First-principles data

r2SCAN+rVV10 gives a surface Hf atom (bonded to 6 O, and to O of the adsorbate; 1.6 Å below the adsorbate-free surface's top heavy atom; one of 2 alike) beside the adsorbed product of the step O-H* + VO(OiPr)3 → O-VO(OiPr)2* + iPrOH on OH-terminated m-HfO2(-111) (terminal OH: 2.3 nm⁻², bridging OH: 2.3 nm⁻²) (at a coverage of 0.76/nm²) (remark: the product may have lower forms) a shortest Hf–O bond of 2.04 Å, a max. Hf-O bond distance of 2.22 Å and a bond length between surface Hf and adsorbate O of 2.20 Å.